First-principles data

## Co7W (#187), double counting: fixed, kelvin: 600
r2SCAN+DMFT at 600 K with a fixed double counting results
minimum of the magnetic-ion character at the VBM and at the CBM (DMFT, 0 if gapless or if the gap is set by a wide band): 0.00 %